Simulation summary

r²SCAN gives intermetallic LaNiIrAl5 [No. 44] a plasma frequency of 4.47 eV, a rms Fermi velocity of 6.49 ×10⁵ m/s, a resistivity times mean free path of 17.3 ×10⁻¹⁶ Ω m², a lowest plasma frequency of 3.70 eV, a highest plasma frequency of 5.12 eV and a resistivity times mean free path along best axis of 13.2 ×10⁻¹⁶ Ω m².

r2SCAN+rVV10 gives Pt2Te2Se [R-3m] a plasma frequency of 3.43 eV, a rms Fermi velocity of 6.21 ×10⁵ m/s, a resistivity times mean free path of 27.1 ×10⁻¹⁶ Ω m², a lowest plasma frequency of 2.30 eV, a highest plasma frequency of 3.87 eV and a resistivity times mean free path along best axis of 21.5 ×10⁻¹⁶ Ω m².

r²SCAN gives intermetallic La3Ir2Zn4 [No. 12] a plasma frequency of 3.65 eV, a rms Fermi velocity of 4.20 ×10⁵ m/s, a resistivity times mean free path of 16.7 ×10⁻¹⁶ Ω m², a lowest plasma frequency of 3.09 eV, a highest plasma frequency of 4.35 eV and a resistivity times mean free path along best axis of 12.7 ×10⁻¹⁶ Ω m².

r²SCAN gives intermetallic ScZrPdAu [No. 216] a plasma frequency of 5.01 eV, a rms Fermi velocity of 4.50 ×10⁵ m/s and a resistivity times mean free path of 9.12 ×10⁻¹⁶ Ω m².

r2SCAN+rVV10 predicts that CrNb2S6 [C2/m] has a plasma frequency of 2.64 eV, a rms Fermi velocity of 4.26 ×10⁵ m/s, a resistivity times mean free path of 31.3 ×10⁻¹⁶ Ω m², a lowest plasma frequency of 1.01 eV, a highest plasma frequency of 3.79 eV and a resistivity times mean free path along best axis of 15.5 ×10⁻¹⁶ Ω m².

r²SCAN predicts that Rh4Ca2Ge3Sb [No. 115] has a plasma frequency of 3.59 eV, a rms Fermi velocity of 4.44 ×10⁵ m/s, a resistivity times mean free path of 18.5 ×10⁻¹⁶ Ω m², a lowest plasma frequency of 2.50 eV, a highest plasma frequency of 4.02 eV and a resistivity times mean free path along best axis of 14.6 ×10⁻¹⁶ Ω m².

r²SCAN predicts that Sc4GaSbN [Cmcm] has a plasma frequency of 1.72 eV, a rms Fermi velocity of 2.02 ×10⁵ m/s, a resistivity times mean free path of 35.4 ×10⁻¹⁶ Ω m², a lowest plasma frequency of 1.62 eV, a highest plasma frequency of 1.83 eV and a resistivity times mean free path along best axis of 30.1 ×10⁻¹⁶ Ω m².

r²SCAN gives intermetallic MgInGa [No. 38] a plasma frequency of 8.64 eV, a rms Fermi velocity of 12.8 ×10⁵ m/s, a resistivity times mean free path of 8.86 ×10⁻¹⁶ Ω m², a lowest plasma frequency of 8.40 eV, a highest plasma frequency of 8.98 eV and a resistivity times mean free path along best axis of 8.19 ×10⁻¹⁶ Ω m².

r²SCAN gives intermetallic Gd3Rh2Cd3 [No. 189] a plasma frequency of 3.38 eV, a rms Fermi velocity of 4.38 ×10⁵ m/s, a resistivity times mean free path of 21.5 ×10⁻¹⁶ Ω m², a lowest plasma frequency of 3.17 eV, a highest plasma frequency of 3.77 eV and a resistivity times mean free path along best axis of 16.2 ×10⁻¹⁶ Ω m².

r²SCAN gives the magnesium manganese rhodium carbide MgMnRh2C [No. 123] a plasma frequency of 3.50 eV, a rms Fermi velocity of 3.68 ×10⁵ m/s, a resistivity times mean free path of 15.9 ×10⁻¹⁶ Ω m², a lowest plasma frequency of 2.13 eV, a highest plasma frequency of 5.26 eV and a resistivity times mean free path along best axis of 7.33 ×10⁻¹⁶ Ω m².

r²SCAN gives the zirconium nickel antimonide ZrNiSb [No. 216] a plasma frequency of 4.49 eV, a rms Fermi velocity of 5.12 ×10⁵ m/s and a resistivity times mean free path of 12.7 ×10⁻¹⁶ Ω m².

r²SCAN gives the lithium magnesium platinum germanide LiMgPtGe [No. 216] a plasma frequency of 6.51 eV, a rms Fermi velocity of 9.26 ×10⁵ m/s and a resistivity times mean free path of 11.1 ×10⁻¹⁶ Ω m².

r²SCAN gives VMn6Ge [P4/mmm] a plasma frequency of 3.61 eV, a rms Fermi velocity of 3.15 ×10⁵ m/s, a resistivity times mean free path of 13.3 ×10⁻¹⁶ Ω m², a lowest plasma frequency of 3.55 eV, a highest plasma frequency of 3.72 eV and a resistivity times mean free path along best axis of 13.1 ×10⁻¹⁶ Ω m².

r2SCAN+rVV10 predicts that Zr2AsSe6 [C2/m] has a plasma frequency of 1.87 eV, a rms Fermi velocity of 2.79 ×10⁵ m/s, a resistivity times mean free path of 42.8 ×10⁻¹⁶ Ω m², a lowest plasma frequency of 1.19 eV, a highest plasma frequency of 2.52 eV and a resistivity times mean free path along best axis of 25.8 ×10⁻¹⁶ Ω m².

r²SCAN predicts that Pd3NiZrHf2As4 [No. 6] has a plasma frequency of 0.97 eV, a rms Fermi velocity of 2.75 ×10⁵ m/s, a resistivity times mean free path of 153 ×10⁻¹⁶ Ω m², a lowest plasma frequency of 0.71 eV, a highest plasma frequency of 1.10 eV and a resistivity times mean free path along best axis of 105 ×10⁻¹⁶ Ω m².

r²SCAN gives VAsTe [Immm] a plasma frequency of 1.69 eV, a rms Fermi velocity of 2.67 ×10⁵ m/s, a resistivity times mean free path of 49.5 ×10⁻¹⁶ Ω m², a lowest plasma frequency of 1.44 eV, a highest plasma frequency of 1.90 eV and a resistivity times mean free path along best axis of 39.9 ×10⁻¹⁶ Ω m².

r²SCAN gives intermetallic BaRh2Al9 [No. 191] a plasma frequency of 3.43 eV, a rms Fermi velocity of 8.36 ×10⁵ m/s, a resistivity times mean free path of 35.6 ×10⁻¹⁶ Ω m², a lowest plasma frequency of 2.93 eV, a highest plasma frequency of 4.25 eV and a resistivity times mean free path along best axis of 25.1 ×10⁻¹⁶ Ω m².

r²SCAN predicts that HfCuAl [P-62m] has a plasma frequency of 2.16 eV, a rms Fermi velocity of 3.18 ×10⁵ m/s, a resistivity times mean free path of 35.1 ×10⁻¹⁶ Ω m², a lowest plasma frequency of 2.12 eV, a highest plasma frequency of 2.24 eV and a resistivity times mean free path along best axis of 34.3 ×10⁻¹⁶ Ω m².

r²SCAN gives the thorium magnesium palladium germanide ThMgPd2Ge2 [No. 164] a plasma frequency of 4.76 eV, a rms Fermi velocity of 5.64 ×10⁵ m/s, a resistivity times mean free path of 13.3 ×10⁻¹⁶ Ω m², a lowest plasma frequency of 4.75 eV, a highest plasma frequency of 4.76 eV and a resistivity times mean free path along best axis of 13.3 ×10⁻¹⁶ Ω m².

r²SCAN predicts that NdNiGa4 [Cmcm] has a plasma frequency of 4.60 eV, a rms Fermi velocity of 6.56 ×10⁵ m/s, a resistivity times mean free path of 16.6 ×10⁻¹⁶ Ω m², a lowest plasma frequency of 3.48 eV, a highest plasma frequency of 5.25 eV and a resistivity times mean free path along best axis of 13.1 ×10⁻¹⁶ Ω m².

r²SCAN gives intermetallic LaPdPtAl [No. 160] a plasma frequency of 5.06 eV, a rms Fermi velocity of 6.03 ×10⁵ m/s, a resistivity times mean free path of 12.7 ×10⁻¹⁶ Ω m², a lowest plasma frequency of 3.99 eV, a highest plasma frequency of 5.52 eV and a resistivity times mean free path along best axis of 11.3 ×10⁻¹⁶ Ω m².

r2SCAN+rVV10 predicts that the cesium potassium telluride CsK2Te2 [No. 11] has a plasma frequency of 1.86 eV, a rms Fermi velocity of 11.0 ×10⁵ m/s, a resistivity times mean free path of 169 ×10⁻¹⁶ Ω m², a lowest plasma frequency of 0.22 eV, a highest plasma frequency of 3.20 eV and a resistivity times mean free path along best axis of 58.1 ×10⁻¹⁶ Ω m².

r²SCAN gives intermetallic Er2Au [No. 62] a plasma frequency of 2.48 eV, a rms Fermi velocity of 2.71 ×10⁵ m/s, a resistivity times mean free path of 24.2 ×10⁻¹⁶ Ω m², a lowest plasma frequency of 2.24 eV, a highest plasma frequency of 2.67 eV and a resistivity times mean free path along best axis of 22.2 ×10⁻¹⁶ Ω m².

r2SCAN+U predicts that the bismuth copper iridium oxide Bi2CuIrO8 [No. 65] has a plasma frequency of 1.89 eV, a rms Fermi velocity of 3.11 ×10⁵ m/s, a resistivity times mean free path of 45.4 ×10⁻¹⁶ Ω m², a lowest plasma frequency of 1.85 eV, a highest plasma frequency of 1.94 eV and a resistivity times mean free path along best axis of 43.6 ×10⁻¹⁶ Ω m².